| Formula | Symmetry | System | Functional | Remark | Calculated energy gap [eV] |
|---|---|---|---|---|---|
| F | No. 166 | under 2 GPa | HSE06+D3 | doubtful: two programs disagree under rVV10 | 5.75 |
| ordered Hf3Te0.75S0.25 | No. 1 | - | hybrid DFT (HSE06) | - | 0.00 |
| CrCo7 | No. 187 | - | PBEsol+DMFT | - | 0.00 |
| Mg3Pt3Ga2 | No. 71 | - | hybrid DFT (HSE06) | - | 0.00 |
| Cu2ZnO4 | No. 88 | (001)-plane biaxial strain: +2.4%, cell clamped out of plane | DFT (PBEsol) | - | 0.56 |
| BaHgAsF | P4/nmm | at 3 GPa | vdW-DF3-opt2 | - | 0.00 |
| Au9InSn2 | No. 187 | -3% (0001) biaxial strain | DFT (r2SCAN) | - | 0.00 |
| AgPtCu2 | No. 13 | +2% (001) biaxial strain | HLE17 | - | 0.00 |
| C6H16O14 | P-1 | at 2 GPa | DSH | - | 9.36 |
| ZnNi5 | Cmmm | on the lattice of MgNi5 | hybrid DFT (HSE06) | - | 0.00 |
| MgC2 | No. 136 | -0.75% (110) biaxial strain | GW (G0W0 from r²SCAN) | - | 4.55 |
| Ca3Sc2O6 | No. 139 | - | SG4 | - | 2.87 |